Computed values

At the PBEsol level, a Pt<sub>2</sub>TiMg(221) slab (space group Fm-3m) shows a surface energy σ of 1.54 J/m².
At the r2SCAN level, CuNiTe2 (space group P-3m1) shows a shear modulus of elasticity of 29 GPa and a modulus of elasticity of 78 GPa.
At the r2SCAN+rVV10 level, WB2S4 (space group P-6) shows an atomic volume of 16.2 A^3/atom.
According to r2SCAN+rVV10, MnBi<sub>10</sub>Te<sub>7</sub> (space group C2/m) has a shear modulus of elasticity of 21 GPa and a modulus of elasticity of 53 GPa.
At the PBEsol level, ZnAg<sub>15</sub>SiP<sub>15</sub>N<sub>32</sub> (space group I-4) shows a K<sub>0</sub> of 198 GPa.
According to r2SCAN, a Ti<sub>8</sub>C<sub>2</sub>N<sub>5</sub>(100) slab (space group P4<sub>1</sub>2<sub>1</sub>2) has a vacuum work function of 3.09 eV.
According to r2SCAN+U, V<sub>2</sub>CuPbO<sub>8</sub> (space group C2/m) has a largest atomic magnetic moment of 0.70 μB, a magnetisation μ<sub>0M</sub> of 0.00 T and a magnetic energy difference ΔE = E<sub>other</sub> − E<sub>FM</sub> (lowest-energy other order) of -4 meV per magnetic atom.
According to r2SCAN, ZrCuNS (space group R-3m) has a total magnetic moment per atom of 0.00 μB per atom.
According to r2SCAN, a neutral oxygen monovacancy in HfPdPr<sub>2</sub>O<sub>7</sub> (space group Imma) (O-rich limit) has a ΔE<sub>f</sub> of 2.08 eV.
At the r2SCAN level, PbO2 (space group R-3m) shows a theoretical band gap E<sub>g</sub> of 0.00 eV. Measurements on PbO2 (β, P42/mnm) find an optical gap of 1.7 eV.
At the r2SCAN+rVV10 level, MgZn2Be3Te6 (space group Pna21) shows an atomic volume of 25.9 A^3/atom.
According to r2SCAN+U, ordered Na<sub>0.5</sub>Li<sub>0.5</sub>CaMnV<sub>2</sub>P<sub>3</sub>O<sub>12</sub> (space group P1) has a total magnetic moment per atom of 0.00 μB per atom.